Calculated properties

A C atom (in a molecule with no bond to the surface; bonded to 3 H and C) of intact adsorbed acetic acid on α-SiO2(0001) (quartz) with 9.7 geminal Si–OH groups per nm² (at a coverage of 0.70/nm²) was studied in r2SCAN on r2SCAN+rVV10 geometries, where its atoms-in-molecules (AIM) charge on C in the ground state equals 0.01 e, its Bader atomic charge q(C) in the core-hole final state, hole charge counted equals -1.14 e and its core-hole-induced increase in the adsorbate's Bader electron count (overestimates CT) equals 0.07.